| formula | space group | case | functional | remark | activation energy of oxygen self-diffusion with 2% vacancies on the oxygen sublattice from molecular dynamics with a DFT-corrected interatomic potential [eV] |
|---|---|---|---|---|---|
| TlLaO$_{3}$ | P6$_{3}$cm | element: O, temperature: 1200, vacancies: 2 | PET-MAD corrected by r2SCAN, by classical dynamics | from a line fitted to a curved Arrhenius plot | 0.92 |
| La$_{3}$Bi$_{5}$O$_{12}$ | I-43m | element: O, temperature: 1200, vacancies: 2 | PET-MAD corrected by r2SCAN, by classical dynamics | - | 1.53 |